DFT results

| Compound | Space group | Case | Method | Surface energy [J/m²] |
|---|---|---|---|---|
| Pd3CuZn | Cmcm | (110) surface, 7.9 Å film | r²SCAN+SOC | 1.7 |